Computed values

crystal & space group & system & theory & remark & CBM effective mass [m0] & lab value \\
\hline
SbInO3 & Pnma & - & GAM & - & 0.83 & - \\
M-Nb$_{2}$O$_{5}$ & - & -1% uniaxial deformation along [110] & r2SCAN+SOC & - & 0.53 & unstrained Nb2O5 (phase not stated): electron mass = 3 m_e (density-of-states) \\
rocksaline MgMoN$_{2}$ & - & under uniaxial strain of +1% in the [11-20] direction, other dimensions fixed & PBEsol & - & 0.59 & - \\
orthorhombic SiClF$_{3}$ & No. 36 & at p = 3 GPa & r²SCAN & - & 0.54 & - \\
trigonal RbCrS$_{2}$O$_{8}$ & No. 147 & - & OFR2 & doubtful & 7.37 & - \\
monoclinic Ta$_{2}$Te$_{8}$ICl & No. 5 & - & rev-vdW-DF2 & - & 0.51 & - \\
Sn2TiO4 & P42/mbc & +3% uniaxial strain along [110], other dimensions held & PBEsol & - & 1.14 & - \\
rhombohedral Tl$_{3}$SbF$_{6}$ & No. 146 & - & PBEsol & - & 1.21 & - \\
rhombohedral SrPtCl$_{6}$ & No. 166 & - & rVV10 & doubtful & 0.40 & - \\
rhombohedral Ba$_{2}$SrLu$_{4}$O$_{9}$ & No. 155 & at p = 15 GPa & r²SCAN & doubtful & 3.06 & - \\
Ba4Zr3TiO12 & P4/mmm & at 2 GPa & PBEsol & - & 0.69 & - \\
Rb2SBr4 & I4/mmm & +3% shear strain between [100] and [001] & PBEsol & doubtful & 0.64 & - \\
triclinic C$_{6}$Al$_{2}$Cl$_{10}$N$_{2}$Te$_{4}$ & No. 2 & - & rVV10 & - & 1.23 & - \\
tetragonal MgB$_{2}$Se$_{4}$ & No. 87 & - & HSE06 & - & 0.50 & - \\
monoclinic Li$_{4}$Hf$_{2}$Se$_{5}$S & No. 6 & - & r²SCAN & - & 0.58 & - \\
trigonal SrTlO$_{6}$I & No. 149 & - & MS2 & - & 0.42 & - \\
CsHS & P21/m & - & PBEsol & - & 0.38 & - \\
urea (CH$_{4}$N$_{2}$O) & No. 113 & at p = 4 GPa & rVV10 & - & 0.72 & - \\
tetragonal Sr$_{2}$ZnH$_{6}$ & No. 139 & - & PBEsol & - & 0.41 & - \\
C12H8N2O4 & P-1 & at 4 GPa & rVV10 & doubtful & 1.19 & - \\
C6FI2N3O6 & C2 & at 2 GPa & r2SCAN+D3(BJ) & doubtful: two programs disagree under rVV10 & 3.79 & - \\
MgZnS2 & P3m1 & - & rMS-RPBEl & - & 0.22 & - \\
Au2TiF6 & P-31m & - & PBEsol+U & - & 0.76 & - \\
YVS4 & I41/a & - & r²SCAN & - & 1.42 & - \\